Calculations on Ba3Ga2Ge2 (Immm, No. 71) (+2.4% biaxial strain parallel to (001)) with MACE-MPA-0 (machine-learned potential) yield an average volume per atom of 32.3 A^3/atom.
Calculations on BaCa3Zn2N2As2 (Pm) with GGA-PBEsol yield an average electron effective mass of 0.91 m₀.
With r²SCAN, we obtain for Mg4Hg2STe5 (P3m1, No. 156) an E_form of -0.66 eV/atom.
With HSE06+D3, we obtain for CaAt2 (P-3m1) a length of lattice vector a of 4.588 Å, a cell length c of 7.379 Å, a calculated density of 5.678 g/cm3, a mean nearest-neighbor separation of 3.234 Å, a shortest At–X distance (X in the first shell) of 3.234 Å and a maximum first-shell bond length around astatine of 3.234 Å.
Calculations on TiNbN2 (P4/mmm, No. 123) (+0.8% biaxial strain parallel to (001)) with r²SCAN yield a DOS within ~0.2 eV of EF of 0.465 states/eV per atom, a Fermi velocity averaged over the Fermi surface of 7.919 10⁵ m/s and an average in-plane stress (tensile positive) of 5.379 GPa.
Calculations on VMo3SSe7 (Pm, No. 6) with GFN1-xTB (tight binding) (remark: doubtful: it relaxed to a cell whose proportions differ from the given one's by over 8%) yield a DOS within ~0.4 eV of EF of 0.507 states/eV per atom.
Calculations on RuCu2O5 (I4mm) (-2.4% biaxial strain in the (001) plane) with DFT-LDA yield a DOS within ~0.2 eV of EF of 0.216 states/eV per atom.
Calculations on Ti2N2O (P-3m1, No. 164) with TM yield a calculated VBM–CBM gap of 0.39 eV.
Calculations on ZrAlNi6 (P4/mmm, No. 123) (fixed ZrCoNi6 cell) with PBEsol+DMFT yield a maximum PM-phase persistent d-shell moment of 0.093 μB, a largest equal-time local magnetic moment of any d shell of 1.001 μB and a quasi-particle mass in units of the bare band mass of 1.465.
In the lab, Y2O3 (B-type, C2/m) at ambient pressure shows a refractive index of 1.97 (at 589 nm, only one index listed). Calculations on monoclinic yttrium(III) oxide (C2/m, No. 12) (pressurized to 20 GPa) with r²SCAN yield a strong optical absorption onset E_onset at 10 μm⁻¹ of 5.689 eV, a reflectance (589 nm) of 12.15 %, a real part of the complex refractive index at 589 nm of 2.070, an imaginary part of the refractive index at 589 nm of 0.000, a real part of the complex refractive index at 193 nm of 2.696 and an imaginary part of the refractive index at 193 nm of 0.423.
Calculations on Mo6CoMn2Ni3 (P4mm, No. 99) with PET-OMat-S (machine-learned potential) yield an E_form of 0.06 eV/atom.
Calculations on AgCoRhF6 (P312, No. 149) with AM05+U yield an average volume per atom of 14.1 A^3/atom.
Calculations on C4N5S3 (P-1, No. 2) (pressurized to 4.5 GPa) with rVV10 yield a DOS within ~0.4 eV of EF of 0.150 states/eV per atom.
With MACE-MPA-0 (machine-learned potential), we obtain for Pb4SO3 (P-43m, No. 215) (remark: without LO-TO splitting) an ω_max(Γ) of 289 cm⁻¹.
With HSE, we obtain for KMg4As3 (R-3m, No. 166) (fixed KMg4Sb3 cell) a calculated VBM–CBM gap of 0.87 eV.
Calculations on MoIr3Si5 (P3m1, No. 156) with HSE yield a compression modulus of 221 GPa.